First-principles data

crystal & space group & system & functional & average transverse strain [%] \\
\hline
trigonal LuAgZnP$_{2}$ & #156 & uniaxial strain ε = -1% along [0001] & PBEsol & 0.263 \\
anti-NiAs-type NbN & - & uniaxial strain ε = +0.8% along [0001] & PBEsol & -0.167 \\
trigonal WMo$_{2}$ & #164 & uniaxial strain ε = +3% along [0001] & PBEsol & -0.889 \\
In2PAs & P-4m2 & +4.5% uniaxial strain along [001] & PBEsol & -1.478 \\
trigonal TaW$_{3}$S$_{6}$Te$_{2}$ & #156 & uniaxial strain ε = +1.5% along [1$\bar{1}$00] & PBE+D3(BJ) & -0.369 \\
hexagonal LiMg$_{2}$ & #194 & uniaxial strain ε = -2% along [0001] & PBE & 0.274 \\
Zr2GeSiO8 & I-4 & -2.4% uniaxial strain along [001] & PBEsol & 0.608 \\
trigonal Zr$_{3}$TaAl$_{2}$C$_{2}$ & #156 & uniaxial strain ε = +0.75% along [0001] & r2SCAN & -0.198 \\
tetragonal LaAlO$_{3}$ & #140 & uniaxial strain ε = +2% along [001] & PBE & -0.565 \\
kesterite Cu$_{2}$ZnSnS$_{4}$ & - & uniaxial strain ε = -3% along [001] & PBEsol & 1.200 \\
trigonal SnGeSi & #156 & uniaxial strain ε = +1.2% along [0001] & r2SCAN & -0.207 \\
rhombohedral InGaAsSb & #160 & uniaxial strain ε = +2% along [0001] & PBEsol & -0.520 \\
rhombohedral Ru$_{4}$Ge$_{3}$C & #146 & uniaxial strain ε = +1.5% along [0001] & PBE & -0.325 \\
Sc2AlN3 & I4/mmm & +3% uniaxial strain along [110] & PBE & -0.655 \\
trigonal Cd$_{8}$S$_{7}$Se & #156 & uniaxial strain ε = +1.5% along [1$\bar{1}$00] & LDA & -0.552 \\
trigonal W$_{2}$SSe$_{3}$ & #156 & uniaxial strain ε = -1.5% along [1$\bar{1}$00] & PBE+D3(BJ) & 0.254 \\
A-La$_{2}$O$_{3}$ & - & uniaxial strain ε = +2% along [1$\bar{1}$00] & PBE & -0.799 \\
rhombohedral PdCoOS & #160 & uniaxial strain ε = +2.4% along [0001] & PBEsol & -0.916 \\
hexagonal FeB$_{2}$ & #191 & uniaxial strain ε = +2.4% along [0001] & PBEsol & -0.639 \\
rhombohedral MgSnO$_{3}$ & #155 & uniaxial strain ε = +2.4% along [11$\bar{2}$0] & PBEsol & -0.663 \\
tetragonal BaSrHf₂O₆ & P4/mmm & +0.5% uniaxial strain along [001] & r2SCAN & -0.095 \\
hexagonal HfMoN$_{2}$ & #174 & uniaxial strain ε = +1% along [0001] & PBE & -0.198 \\
trigonal GeBi$_{4}$Te$_{7}$ & #164 & uniaxial strain ε = -1% along [0001] & rev-vdW-DF2 & 0.263 \\
covellite CuS & P63/mmc & +1.2% uniaxial strain along [0001] & PBE & -0.140 \\
tetragonal Fe$_{5}$B$_{2}$Si & #140 & uniaxial strain ε = +1.5% along [001] & PBE & -0.439 \\
TlPO3 & P-421c & -0.5% uniaxial strain along [001] & PBEsol & 0.167 \\
tetragonal Fe$_{2}$CoNi & #119 & uniaxial strain ε = +1.2% along [110] & PBEsol & -0.363 \\
Ru2PtAgAl & I4mm & +1.5% uniaxial strain along [110] & PBEsol & -0.536 \\
tetragonal HfZrO$_{4}$ & #88 & uniaxial strain ε = +0.5% along [001] & r2SCAN & -0.052 \\
Zr3Mo2AlN6 & P3m1 & +1.5% uniaxial strain along [0001] & PBEsol & -0.390 \\
trigonal InGaSb$_{2}$ & #156 & uniaxial strain ε = -1% along [11$\bar{2}$0] & PBEsol & 0.255 \\
corundum-type In$_{2}$O$_{3}$ & #167 & uniaxial strain ε = +0.75% along [11$\bar{2}$0] & PBEsol & -0.270 \\